Computed values

Formula & Theory & Surface energy [J/m2] \\
\hline
trirutile MnSb₂O₆(112) slab & r²SCAN & 0.94 \\